Relaxed structures from a DFT study of Fe on In's site at the In core of the 30° Shockley partial in InP (F-43m)

They can include metastable forms and reference structures, such as a clean host or a free molecule. Learned potentials proposed many of the starting structures, and made any amorphous part.

The defect in the dipole's cell (FeIn287P288, charge -1, net moment 4 μB), relaxed in r2SCAN:
576
Lattice="22.3452 -20.4671 0.9988 21.172 20.4671 -0.9253 0 0 16.707" pbc="T T T"
P 13.006 9.793 -0.405
In 27.565 7.206 -0.253
P 27.517 9.769 -0.256
In 15.435 10.636 -0.274
In 29.917 10.63 -0.342
P 17.896 6.389 -0.226
P 25.149 6.37 -0.193
In 20.319 7.226 -0.19
P 20.286 9.782 -0.205
In 22.702 10.626 -0.201
P 15.465 13.197 -0.249
P 22.699 13.184 -0.161
In 17.889 14.046 -0.17
In 25.107 14.032 -0.197
In 25.235 3.812 -0.131
P 17.962 16.603 -0.076
P 25.13 16.589 -0.113
In 20.384 17.471 -0.055
In 15.861 0.442 0.035
In 22.945 0.414 0.025
P 13.523 -0.481 0.14
In 28.007 -2.96 0.236
In 13.548 -3.038 0.295
P 30.529 -7.225 0.392
P 32.974 -3.736 0.367
In 11.177 -6.574 0.485
In 32.948 -6.311 0.484
P 11.226 -4.055 0.495
P 8.738 -7.29 0.621
In 6.347 -3.009 0.739
In 35.411 -2.911 0.849
P 6.393 -0.444 0.874
In 4.059 0.468 0.995
P 42.959 -0.438 1.101
In 40.561 0.427 1.167
P 4.405 3.004 1.247
P 35.605 -0.383 1.276
In 6.857 3.834 1.306
P 6.921 6.391 1.422
In 35.832 3.872 1.491
P 35.954 6.428 1.549
P 9.977 -0.639 1.633
P 33.407 3.165 1.551
In 9.359 7.209 1.617
In 31.18 7.231 1.643
P 11.893 2.922 1.719
P 31.136 9.796 1.719
In 11.795 10.679 1.665
In 14.304 3.828 1.845
In 28.867 3.803 1.841
P 14.245 6.385 1.764
P 28.775 6.374 1.825
P 16.654 9.789 1.825
In 26.318 10.619 1.837
P 21.528 6.376 1.906
In 16.671 7.231 1.853
In 23.944 7.218 1.894
P 23.906 9.777 1.884
In 19.076 10.634 1.882
P 19.091 13.192 1.921
P 26.306 13.179 1.876
In 21.506 14.045 1.937
P 31.269 -0.443 1.975
P 19.188 2.976 1.955
P 26.447 2.972 1.959
In 21.605 3.82 1.97
P 21.564 16.603 2.03
In 23.975 17.468 2.002
P 24.179 -0.44 2.111
In 12.245 0.41 2.143
In 19.349 0.426 2.135
In 26.583 0.42 2.07
P 16.947 -0.428 2.186
P 19.52 -17.48 2.296
In 21.924 -16.619 2.25
P 22.002 -14.061 2.335
In 24.416 -13.21 2.341
In 21.993 -6.393 2.339
P 21.93 -3.837 2.263
In 17.102 -2.983 2.299
In 24.345 -2.99 2.269
In 33.496 0.735 2.298
In 17.177 -13.205 2.394
P 24.444 -10.651 2.372
P 17.196 -10.645 2.426
In 19.602 -9.799 2.375
In 26.864 -9.804 2.417
P 19.582 -7.24 2.358
P 26.857 -7.245 2.385
In 14.749 -6.412 2.447
P 14.708 -3.851 2.409
P 29.238 -3.833 2.356
In 31.657 -2.929 2.392
In 29.279 -6.387 2.46
In 9.963 -3.106 2.478
P 31.727 -10.683 2.562
In 12.37 -9.834 2.559
P 12.355 -7.278 2.609
P 34.162 -7.215 2.6
In 7.535 -6.443 2.716
In 36.596 -6.391 2.828
P 7.56 -3.888 2.777
In 7.825 0.428 2.804
P 36.655 -3.834 2.918
In 39.099 -3.001 3.018
P 2.972 -0.439 3.102
P 39.36 -0.453 3.236
In 0.581 0.436 3.162
In 36.964 0.384 3.343
P 8.135 2.93 3.378
P 37.059 2.968 3.544
In 10.592 3.727 3.746
In 32.399 3.971 3.75
P 10.585 6.311 3.729
In 34.765 7.256 3.655
P 32.339 6.507 3.782
In 13.002 7.217 3.835
P 13.006 9.789 3.773
In 29.935 10.635 3.816
In 27.572 7.225 3.906
P 27.528 9.785 3.916
In 15.432 10.642 3.903
P 15.453 13.204 3.93
P 15.528 2.971 3.971
P 30.039 2.973 3.96
In 17.958 3.818 4.028
In 25.234 3.82 4.035
P 17.89 6.376 3.953
P 25.159 6.378 3.979
In 20.312 7.222 3.988
P 20.288 9.781 3.971
In 22.705 10.63 3.975
P 22.715 13.192 4.014
In 17.879 14.046 4.011
In 25.126 14.048 3.978
In 30.129 0.4 4.1
P 22.824 2.972 4.066
P 17.94 16.603 4.113
P 25.19 16.612 4.061
In 20.36 17.467 4.127
P 20.585 -0.437 4.209
P 27.736 -0.449 4.198
In 15.662 0.425 4.237
In 22.982 0.42 4.19
P 23.126 -17.473 4.336
In 25.545 -16.612 4.342
In 20.722 -2.989 4.346
In 18.282 -16.631 4.384
P 25.626 -14.055 4.434
In 20.785 -13.213 4.428
P 23.207 -7.244 4.436
In 18.376 -6.397 4.449
P 18.319 -3.841 4.38
P 25.566 -3.845 4.378
In 27.987 -2.987 4.418
P 13.221 -0.437 4.369
P 18.38 -14.067 4.47
In 28.051 -13.207 4.501
P 20.809 -10.651 4.462
P 28.09 -10.645 4.517
In 15.995 -9.806 4.524
In 23.222 -9.802 4.456
P 15.974 -7.25 4.519
In 25.627 -6.399 4.462
P 32.99 -3.726 4.542
In 13.475 -2.99 4.475
P 13.599 -10.661 4.619
In 30.518 -9.791 4.629
P 30.533 -7.22 4.568
In 11.114 -6.368 4.669
In 32.953 -6.306 4.659
P 11.058 -3.772 4.689
P 8.735 -7.271 4.792
In 6.434 -3.002 4.907
In 35.454 -2.961 5.02
P 6.738 -0.44 4.998
In 4.291 0.427 5.137
In 33.591 0.669 5.103
P 42.876 -0.44 5.291
In 40.482 0.431 5.37
P 4.443 2.983 5.412
P 35.833 -0.466 5.478
In 6.881 3.818 5.463
P 6.932 6.38 5.584
In 35.939 3.892 5.669
P 35.972 6.443 5.737
P 33.552 3.115 5.85
In 9.363 7.209 5.786
In 11.795 10.68 5.84
P 11.842 2.887 5.927
P 14.231 6.361 5.946
In 31.145 7.287 5.888
P 31.128 9.835 5.909
In 14.276 3.797 6.034
In 28.827 3.827 6.025
P 28.759 6.388 6
In 16.66 7.219 6.028
P 16.649 9.78 5.999
In 26.317 10.613 6.013
P 19.195 2.976 6.129
P 26.424 2.971 6.136
In 21.611 3.82 6.146
P 21.531 6.376 6.08
In 23.947 7.216 6.067
P 23.905 9.774 6.06
In 19.073 10.627 6.057
P 19.094 13.187 6.093
P 26.3 13.171 6.058
In 21.509 14.044 6.107
P 31.475 -0.375 6.179
P 21.572 16.603 6.194
In 23.982 17.477 6.159
P 16.97 -0.436 6.282
P 24.153 -0.444 6.304
In 19.366 0.425 6.269
In 26.548 0.418 6.274
In 21.906 -16.617 6.426
P 21.927 -3.839 6.45
P 19.495 -17.477 6.465
P 21.995 -14.058 6.512
In 24.408 -13.2 6.519
P 24.444 -10.642 6.548
P 19.581 -7.237 6.543
In 21.992 -6.394 6.521
P 14.71 -3.858 6.535
P 29.261 -3.812 6.53
In 17.102 -2.99 6.455
In 24.341 -2.993 6.452
In 17.198 -13.193 6.572
P 17.201 -10.636 6.611
In 19.607 -9.795 6.556
In 26.866 -9.795 6.596
P 26.866 -7.235 6.562
In 14.756 -6.416 6.605
In 29.291 -6.372 6.636
In 31.684 -2.894 6.568
In 12.103 0.401 6.564
P 31.728 -10.684 6.736
In 12.374 -9.833 6.699
P 12.359 -7.28 6.698
P 34.16 -7.215 6.777
In 7.531 -6.462 6.901
In 9.927 -3.106 6.917
In 36.593 -6.394 7.019
P 7.529 -3.911 6.997
P 36.642 -3.839 7.129
In 39.08 -2.988 7.208
P 3.002 -0.427 7.19
In 7.682 0.446 7.231
In 0.604 0.437 7.278
P 39.303 -0.438 7.461
In 36.905 0.457 7.605
P 8.09 2.966 7.58
P 9.932 -0.631 7.742
P 37.09 3.011 7.757
In 34.759 7.275 7.84
In 10.561 3.746 7.943
P 10.575 6.325 7.907
P 13.006 9.793 7.949
In 32.369 3.904 7.954
P 32.349 6.46 7.959
In 12.997 7.221 8.012
In 29.912 10.634 8.011
P 15.559 2.977 8.144
P 30.001 3.004 8.134
P 17.898 6.389 8.128
In 27.558 7.211 8.099
P 20.287 9.782 8.149
P 27.515 9.771 8.097
In 15.435 10.636 8.08
P 15.465 13.197 8.107
In 30.192 0.458 8.215
P 22.817 2.967 8.248
In 17.975 3.837 8.201
In 25.228 3.816 8.225
P 25.147 6.372 8.16
In 20.32 7.226 8.164
In 22.703 10.625 8.152
P 22.7 13.183 8.192
In 17.889 14.046 8.184
In 25.108 14.031 8.156
P 25.13 16.589 8.24
P 27.793 -0.431 8.348
P 17.962 16.603 8.278
In 20.384 17.471 8.299
P 20.538 -0.432 8.395
In 15.861 0.442 8.389
In 22.946 0.414 8.379
P 23.129 -17.473 8.499
In 25.552 -16.615 8.499
In 20.704 -2.984 8.524
P 13.523 -0.48 8.494
In 18.319 -16.62 8.58
P 25.629 -14.057 8.599
In 20.793 -13.207 8.61
P 20.817 -10.647 8.64
In 23.229 -9.798 8.636
P 23.216 -7.24 8.612
In 18.362 -6.391 8.629
In 25.634 -6.392 8.638
P 18.295 -3.833 8.56
P 25.579 -3.836 8.553
In 13.549 -3.037 8.648
In 28.001 -2.973 8.589
P 18.388 -14.058 8.652
In 28.057 -13.221 8.668
P 28.091 -10.655 8.691
In 15.982 -9.799 8.704
P 15.954 -7.239 8.701
P 30.529 -7.226 8.745
P 32.974 -3.736 8.723
P 13.573 -10.631 8.799
In 30.517 -9.797 8.805
In 11.178 -6.574 8.838
In 32.948 -6.313 8.838
P 11.227 -4.055 8.849
P 8.738 -7.287 8.973
In 6.348 -3.011 9.092
In 35.412 -2.915 9.206
P 6.393 -0.445 9.227
In 4.059 0.468 9.348
P 42.958 -0.438 9.455
In 40.56 0.427 9.522
P 35.609 -0.386 9.639
P 4.404 3.004 9.599
In 6.856 3.834 9.659
P 6.921 6.391 9.775
In 35.918 3.885 9.872
P 35.965 6.439 9.914
P 9.977 -0.64 9.986
In 9.359 7.209 9.971
In 11.795 10.679 10.019
P 11.893 2.922 10.073
P 33.512 3.146 10.058
P 14.245 6.385 10.118
In 31.153 7.276 10.065
P 31.13 9.828 10.084
In 14.305 3.828 10.199
P 28.765 6.383 10.184
In 16.672 7.231 10.206
P 16.654 9.788 10.179
P 23.907 9.776 10.239
In 19.076 10.634 10.236
In 26.318 10.619 10.195
P 26.306 13.179 10.23
P 31.27 -0.445 10.344
P 19.192 2.977 10.311
P 26.436 2.97 10.318
In 21.61 3.82 10.331
In 28.842 3.821 10.258
P 21.529 6.376 10.261
In 23.946 7.218 10.252
P 19.092 13.192 10.274
In 21.507 14.044 10.29
In 26.586 0.417 10.43
P 21.565 16.603 10.383
In 23.976 17.467 10.355
P 16.948 -0.426 10.539
P 24.18 -0.44 10.465
In 12.245 0.41 10.497
In 19.351 0.427 10.489
In 21.926 -16.62 10.604
P 21.93 -3.836 10.617
In 24.345 -2.99 10.625
P 19.52 -17.48 10.653
P 22.002 -14.061 10.689
In 24.416 -13.21 10.695
P 24.444 -10.651 10.726
In 19.606 -9.795 10.73
P 19.583 -7.238 10.712
P 26.857 -7.246 10.739
In 21.995 -6.392 10.693
P 29.235 -3.834 10.711
In 17.103 -2.981 10.654
In 31.655 -2.939 10.75
In 33.508 0.686 10.718
In 17.193 -13.196 10.752
P 17.2 -10.639 10.781
In 26.864 -9.804 10.771
In 14.751 -6.408 10.803
In 29.279 -6.389 10.814
P 14.709 -3.848 10.763
In 9.963 -3.106 10.832
P 31.727 -10.683 10.915
In 12.374 -9.827 10.923
P 12.356 -7.272 10.963
P 34.162 -7.215 10.954
In 7.536 -6.444 11.072
P 7.56 -3.889 11.131
In 36.596 -6.389 11.183
In 7.825 0.428 11.157
P 36.653 -3.831 11.278
In 39.099 -3.003 11.373
P 2.973 -0.439 11.455
In 0.583 0.436 11.515
P 39.363 -0.455 11.592
In 36.97 0.385 11.708
P 8.134 2.93 11.731
P 37.081 2.965 11.933
In 34.767 7.257 12.028
In 10.592 3.727 12.099
P 10.584 6.311 12.082
P 13.006 9.79 12.127
In 32.406 3.979 12.221
P 32.34 6.514 12.158
In 13.002 7.217 12.188
In 29.933 10.641 12.193
P 15.528 2.971 12.325
P 30.045 2.973 12.332
P 17.89 6.375 12.307
P 25.16 6.377 12.337
In 20.313 7.222 12.343
In 27.572 7.224 12.284
P 20.288 9.781 12.325
P 27.528 9.785 12.274
In 15.431 10.642 12.257
In 22.705 10.63 12.33
P 15.454 13.204 12.284
In 25.126 14.048 12.333
P 22.834 2.974 12.426
In 17.958 3.818 12.382
In 25.249 3.819 12.413
P 22.715 13.192 12.368
In 17.88 14.045 12.365
P 25.19 16.612 12.415
In 22.984 0.421 12.546
In 30.13 0.399 12.474
P 17.941 16.602 12.467
In 20.361 17.466 12.481
P 20.587 -0.435 12.562
P 27.737 -0.448 12.558
In 15.662 0.425 12.591
P 23.126 -17.473 12.69
In 25.546 -16.612 12.695
P 18.32 -3.84 12.735
P 25.566 -3.844 12.733
In 20.723 -2.988 12.701
P 13.222 -0.436 12.723
In 18.298 -16.629 12.753
P 18.383 -14.065 12.828
P 25.627 -14.055 12.788
In 20.788 -13.211 12.784
P 20.81 -10.65 12.817
In 23.223 -9.8 12.811
P 23.208 -7.243 12.79
In 18.377 -6.396 12.804
In 25.628 -6.399 12.816
In 13.476 -2.989 12.83
In 27.987 -2.986 12.775
In 28.051 -13.207 12.855
P 28.091 -10.645 12.871
In 15.996 -9.805 12.882
P 15.975 -7.249 12.873
P 30.533 -7.22 12.922
P 32.987 -3.725 12.899
P 13.6 -10.66 12.977
In 30.518 -9.791 12.983
In 11.114 -6.366 13.026
In 32.952 -6.304 13.014
P 11.058 -3.77 13.043
P 8.734 -7.266 13.151
In 6.434 -3.002 13.261
In 35.447 -2.946 13.376
P 6.738 -0.441 13.351
In 4.292 0.427 13.49
In 33.586 0.743 13.526
P 42.879 -0.441 13.645
In 40.487 0.431 13.725
P 35.819 -0.45 13.838
P 4.443 2.983 13.766
In 6.881 3.818 13.817
P 6.932 6.38 13.938
In 35.883 3.878 14.038
P 35.968 6.435 14.102
In 9.364 7.21 14.14
In 11.795 10.68 14.194
P 11.841 2.887 14.28
P 14.231 6.361 14.3
In 31.174 7.263 14.308
P 31.132 9.82 14.271
P 33.491 3.162 14.355
In 14.275 3.797 14.387
P 21.531 6.375 14.435
P 28.771 6.383 14.36
In 16.66 7.219 14.381
In 23.947 7.216 14.425
P 16.649 9.78 14.352
P 23.905 9.774 14.414
In 19.073 10.628 14.41
In 26.317 10.613 14.372
P 19.094 13.187 14.446
P 26.299 13.171 14.412
P 31.476 -0.367 14.546
P 19.195 2.976 14.483
P 26.463 2.977 14.503
In 21.612 3.82 14.501
In 28.891 3.819 14.45
In 21.509 14.044 14.461
P 21.572 16.603 14.548
In 23.982 17.477 14.512
P 16.97 -0.436 14.636
In 19.366 0.425 14.623
In 26.551 0.424 14.637
P 24.157 -0.441 14.659
P 19.504 -17.478 14.83
In 21.912 -16.616 14.783
P 21.928 -3.837 14.804
In 17.102 -2.99 14.81
In 24.343 -2.99 14.808
P 21.997 -14.057 14.867
In 17.188 -13.199 14.93
In 24.409 -13.199 14.873
P 24.445 -10.641 14.902
In 19.605 -9.796 14.911
P 19.581 -7.238 14.897
P 26.867 -7.234 14.916
In 21.993 -6.393 14.875
P 14.71 -3.859 14.889
P 29.262 -3.81 14.884
In 31.682 -2.884 14.924
In 12.103 0.402 14.918
P 17.2 -10.64 14.966
In 26.867 -9.794 14.95
In 14.756 -6.417 14.96
In 29.291 -6.37 14.99
P 31.729 -10.683 15.089
In 12.372 -9.834 15.06
P 12.359 -7.28 15.052
P 34.16 -7.214 15.131
In 7.529 -6.458 15.26
In 9.926 -3.105 15.271
In 36.593 -6.39 15.371
P 7.528 -3.908 15.352
P 36.641 -3.835 15.479
P 3.004 -0.427 15.543
In 39.08 -2.988 15.561
In 0.606 0.437 15.632
In 7.681 0.447 15.585
P 39.306 -0.438 15.814
P 8.09 2.967 15.934
In 36.911 0.462 15.958
P 9.932 -0.63 16.097
P 37.081 3.013 16.113
In 34.699 7.245 16.193
In 10.561 3.746 16.296
Fe 32.376 3.906 16.301
P 10.575 6.325 16.261
P 32.359 6.274 16.305
In 12.997 7.221 16.365
P 15.557 2.976 16.497
P 30.182 3.062 16.505
In 30.195 0.524 16.568
P 22.82 2.968 16.601
In 17.973 3.837 16.553
P 20.537 -0.433 16.748
P 27.805 -0.419 16.703
P 23.133 -17.474 16.855
In 18.305 -16.62 16.935
In 25.555 -16.614 16.853
P 18.295 -3.835 16.914
P 25.585 -3.831 16.907
In 20.703 -2.985 16.878
P 18.387 -14.059 17.007
P 25.63 -14.057 16.953
In 20.79 -13.207 16.964
In 28.058 -13.22 17.021
P 28.091 -10.655 17.045
P 20.817 -10.647 16.994
In 23.229 -9.796 16.99
P 23.217 -7.239 16.966
In 18.359 -6.395 16.982
In 25.636 -6.387 16.991
In 15.972 -9.81 17.058
P 15.952 -7.247 17.054
P 13.568 -10.65 17.151
In 30.517 -9.797 17.158
